DFT results

[DFT (r2SCAN)] ThGe (P63/mmc): density = 9.06 g/cm³, cohesive energy = 5.76 eV/atom, states at Fermi level = 0.255 per eV per atom [experiment: ThGe (Fm-3m): density = 9.17 g/cm³ (theoretical)]
[DFT (r2SCAN)] Hf₁₂Re₅Os₄Ag₅ (Cmmm, #65): density = 15.79 g/cm³, energy above competing phases = -5 meV/atom, states at Fermi level = 0.36 per eV per atom
[DFT (r2SCAN)] CaYbNi₄ (F4̄3m, #216): density = 8.36 g/cm³, energy above competing phases = 13 meV/atom, cohesive energy = 3.99 eV/atom, states at Fermi level = 1.10 per eV per atom
[r2SCAN+rVV10] Hg₂ZnTeSe₂ (I4̄m2, #119): density = 7.33 g/cm³, energy above competing phases = 45 meV/atom, cohesive energy = 2.22 eV/atom
[r2SCAN+rVV10] VMnP (P-62m): density = 6.34 g/cm³, energy above competing phases = 11 meV/atom, cohesive energy = 4.75 eV/atom, states at Fermi level = 0.50 per eV per atom
[DFT (r2SCAN)] Sc₃As₂Te (I4/mmm, #139): density = 5.15 g/cm³, energy above competing phases = 90 meV/atom, cohesive energy = 4.83 eV/atom, states at Fermi level = 0.32 per eV per atom
[hybrid DFT (HSE06)] Zn₅Al₁₈O₃₂ (P4̄2m, #111): density = 4.23 g/cm³
[DFT (r2SCAN)] ThC (P6₃/mmc, #194): density = 10.54 g/cm³, energy above competing phases = 34 meV/atom, cohesive energy = 7.16 eV/atom, states at Fermi level = 0.52 per eV per atom [experiment: ThC (cubic, Fm-3m): density = 10.6 g/cm³ (298 K), cohesive energy = 7.35 eV per atom (atomization energy from thermochemical data at 298 K)]
[r2SCAN+rVV10] CsHf₂ZrTiN₅ (R3m, #160): density = 8.75 g/cm³, energy above competing phases = 68 meV/atom, cohesive energy = 6.59 eV/atom, states at Fermi level = 0.17 per eV per atom
[r2SCAN+rVV10] Zr3B4Bi2 (P-3m1): density = 8.41 g/cm³, cohesive energy = 6.14 eV/atom, states at Fermi level = 0.237 per eV per atom
[DFT (r2SCAN)] WAl₂ (Immm, #71): density = 8.73 g/cm³, cohesive energy = 5.10 eV/atom, states at Fermi level = 0.693 per eV per atom
[r2SCAN+rVV10] NaZn₃GaSe₅ (P2₁2₁2₁, #19): density = 5.03 g/cm³, energy above competing phases = 36 meV/atom, cohesive energy = 3.14 eV/atom
[r2SCAN+rVV10] Mg₂CdTe₃ (Pnnm, #58): density = 4.41 g/cm³, energy above competing phases = 19 meV/atom, cohesive energy = 2.92 eV/atom
[r2SCAN+rVV10] Cs2CuTaSe4 (P1): density = 5.08 g/cm³, energy above competing phases = 52 meV/atom, cohesive energy = 4.21 eV/atom
[DFT (r2SCAN)] IrPt₆AuSi₄ (P4̄3m, #215): density = 14.89 g/cm³, cohesive energy = 5.93 eV/atom, states at Fermi level = 0.347 per eV per atom
[r2SCANh] Ag₇HgMnGa₇O₈S₈ (P1, #1): density = 5.12 g/cm³, energy above competing phases = 113 meV/atom
[r2SCAN+D4] As₂Te₃ (P2₁/m, #11): density = 5.99 g/cm³ [experiment: As2Te3 (monoclinic, C2/m): density = 6.25 g/cm³]
[DFT (r2SCAN)] KAlSi₄Te₁₀ (I4̄, #82): density = 3.36 g/cm³, cohesive energy = 3.15 eV/atom
[r2SCAN+rVV10] V₂Mn₃As₃ (P6₃/mcm, #193): density = 6.85 g/cm³, energy above competing phases = 111 meV/atom, cohesive energy = 4.07 eV/atom, states at Fermi level = 0.39 per eV per atom
[DFT (r2SCAN)] InAlO₃ (P6₃/mmc, #194): density = 5.80 g/cm³, energy above competing phases = 32 meV/atom, cohesive energy = 5.45 eV/atom
[DFT (r2SCAN)] Cs2Cu2TiGeO6 (P21/m): density = 4.63 g/cm³, energy above competing phases = 72 meV/atom, cohesive energy = 4.76 eV/atom
[DFT (r2SCAN)] Lu₇Pt₁₆Cu₈Be (Imm2, #44): density = 16.09 g/cm³, energy above competing phases = 55 meV/atom, cohesive energy = 5.72 eV/atom, states at Fermi level = 0.16 per eV per atom
[DFT (PBEsol)] CoRhGa₂ (Fm3̄m, #225): density = 9.98 g/cm³, energy above competing phases = 38 meV/atom, states at Fermi level = 0.43 per eV per atom
[DFT (r2SCAN)] NaCaAu₂As₂ (P6̄m2, #187): density = 7.35 g/cm³, cohesive energy = 3.30 eV/atom, states at Fermi level = 0.32 per eV per atom